DFT results

* O at the Σ13 (320)[001] symmetric tilt grain boundary in fcc Cu, one solute atom per 0.69 nm²: DFT-r2SCAN (remark: not checked against measurements) free-surface segregation energy from an interstitial site in bulk Cu (negative if bound) (solute at its most stable site on either fracture surface) -2.16 eV
* O at the coincidence-site interface joining Cu(001) to TiN(001), 1 solute per 0.83 nm², 13:9 surface unit cell match, twist angle 33.7°, TiN strain 1.5% and 1.5%: DFT-r2SCAN (remark: not checked against measurements; an idealized interface, with no sites tried inside the TiN) free-surface segregation energy from an interstitial site in bulk Cu (negative if bound) (solute on the Cu fracture surface) -3.00 eV
* B at the coincidence interface of Cu(111) with bcc Ta(110), areal solute density 1/0.78 nm⁻², commensurate 14:10 surface cells, θ = 10.2°, ε(Ta) = 3.1%, -2.7%: DFT-r2SCAN (remark: not checked against measurements; an idealized interface, with no sites tried inside the Ta; the conductor would break within itself first) free-surface segregation energy from an interstitial site in bulk Cu (negative if bound) (solute on the Ta fracture surface) -1.90 eV
* H at the coincidence interface of Cu(111) with C-terminated 3C-SiC(-1-1-1), one solute atom per 0.72 nm², matched at 13:9 surface cells, rotated by 13.9°, SiC strained by -1.4% and -1.4%: DFT-r2SCAN (remark: not checked against measurements; an idealized interface, with no sites tried inside the SiC; includes a transfer of charge that parted faces wouldn't have) free-surface segregation energy from an interstitial site in bulk Cu (negative if bound) (solute on the SiC fracture surface) -2.51 eV
* H at the coincidence-site interface formed by joining Cu(111) to Ru(0001), areal solute density 1/0.72 nm⁻², commensurate 13:12 surface cells, θ = 16.1°, ε(Ru) = -2.7%, -2.7%: DFT-r2SCAN (remark: not checked against measurements; an idealized interface, with no sites tried inside the Ru; the conductor would break within itself first) free-surface segregation energy from an interstitial site in bulk Cu (negative if bound) (solute on the Cu fracture surface) -0.76 eV
* H-segregated Cu(111)/wz-AlN(0001) coincidence interface, Al-terminated, 1 solute per 0.72 nm², 13:9 surface unit cell match, twist angle 13.9°, AlN strain -2.2% and -2.2%: DFT-r2SCAN (remark: not checked against measurements; an idealized interface, with no sites tried inside the AlN; the conductor would break within itself first; includes a transfer of charge that parted faces wouldn't have) free-surface segregation energy from an interstitial site in bulk Cu (negative if bound) (solute on the AlN fracture surface) -1.39 eV
* O at the coincidence interface of Cu(111) with Ta-terminated trigonal Ta2N(0001), one solute atom per 0.72 nm², matched at 13:9 surface cells, rotated by 13.9°, Ta2N strained by -1.2% and -1.2%: DFT-r2SCAN (remark: not checked against measurements; an idealized interface, with no sites tried inside the Ta2N; the conductor would break within itself first) free-surface segregation energy from an interstitial site in bulk Cu (negative if bound) (solute on the Ta2N fracture surface) -5.28 eV
* O segregant at the Al-terminated Cu(111)/α-Al2O3(0001) coincidence interface, 1 solute per 0.72 nm², 13:4 surface unit cell match, twist angle 13.9°, Al2O3 strain -4.2% and -4.2%: DFT-r2SCAN (remark: not checked against measurements; an idealized interface, with no sites tried inside the Al2O3; the cell's two interfaces act on each other across the thin layer; the fracture surfaces are metastable) free-surface segregation energy from an interstitial site in bulk Cu (negative if bound) (solute on the Al2O3 fracture surface) 0.63 eV
* interfacial H in the Cu(111)/SiO2(0001) coincidence interface (crystalline SiO2, α-quartz structure, O-terminated), 1 solute per 0.66 nm², 4:1 surface unit cell match, twist angle 0°, SiO2 strain 2.8% and 2.8%: DFT-r2SCAN (remark: not checked against measurements; an idealized interface, with no sites tried inside the SiO2; the conductor would break within itself first; the bare oxygen-rich face may have a lower form) free-surface segregation energy from an interstitial site in bulk Cu (negative if bound) (solute on the Cu fracture surface) -1.31 eV
* C at the Cu(111)/β-Si3N4(0001) coincidence interface, 1 solute per 0.50 nm², 9:1 surface unit cell match, twist angle 0°, Si3N4 strain -0.3% and -0.3%: DFT-r2SCAN (remark: not checked against measurements; an idealized interface, with no sites tried inside the Si3N4; the conductor would break within itself first; the fracture surfaces are metastable) free-surface segregation energy from an interstitial site in bulk Cu (negative if bound) (solute on the Cu fracture surface) -0.64 eV
* interfacial C in the Cu(111)/N-TaN(0001) coincidence interface (N-terminated TaN, WC structure type), 1 solute per 0.66 nm², 4:3 surface unit cell match, twist angle 30°, TaN strain -0.6% and -0.6%: DFT-r2SCAN (remark: not checked against measurements; an idealized interface, with no sites tried inside the TaN; the fracture surfaces are metastable) free-surface segregation energy from an interstitial site in bulk Cu (negative if bound) (solute on the Cu fracture surface) -0.29 eV